DFT results

barium carbonate(112̄0) slab in R3m, #160, 10.8 Å film
functional: r²SCAN+rVV10
remark: doubtful: it includes the strain energy of another functional's geometry
surface energy: 0.63 J/m²

AlIn₄Sb₅(100) slab in Imm2, #44, 9.1 Å film
functional: PET-MAD-S 1.6+D3(BJ) (machine-learned potential)
surface energy: 0.60 J/m²

BaPtSi₃(100) slab in I4mm, #107, 8.8 Å film
functional: DFT (r2SCAN)
remark: doubtful: it includes the strain energy of another functional's geometry
surface energy: 0.84 J/m²

α-HGaO2 in Pnma, (010) surface, 4.5 Å film
functional: DFT (LDA)
remark: doubtful: it includes the strain energy of another functional's geometry
surface energy: 1.61 J/m²

ditantalum silicide(101) slab in I4/mcm, #140, 9.7 Å film
functional: PET-OMAD-S (machine-learned potential)
surface energy: 2.74 J/m²

BrFNa₂(110) slab in P4/mmm, #123, 5.6 Å film
functional: DFT-PBE
surface energy: 0.00 J/m²

TiNi2Al3 in P-3m1, (10-10) surface, 7.2 Å film
functional: DFT-PBE
surface energy: 1.32 J/m²

wurtzite indium nitride(101̄0) slab, 6.1 Å film
functional: DFT-PBE
remark: doubtful: it includes the strain energy of another functional's geometry
surface energy: 1.22 J/m²

iron(111) slab in Im3̄m, #229, 12.7 Å film
functional: DFT (LDA)
surface energy: 3.46 J/m²
experiment: Fe (Im-3m): mean surface energy = 2.1 J/m² (generally measured just below the melting point)

Mo₂W(001) slab in Fmmm, #69, 20.0 Å film
functional: optB86b-vdW
remark: doubtful: it includes the strain energy of another functional's geometry
surface energy: 3.22 J/m²

AlGaO₃(112̄0) slab in R3̄, #148, 9.9 Å film
functional: DFT-PBE
surface energy: 1.56 J/m²

AgAlCo₄Ti₂(100) slab in Cmmm, #65, 9.1 Å film
functional: PET-OMat-S (machine-learned potential)
surface energy: 2.09 J/m²